- Hf2O8TaTi (P2): PBEsol average of the 6 shortest interatomic distances from the Ta site 1.995 Å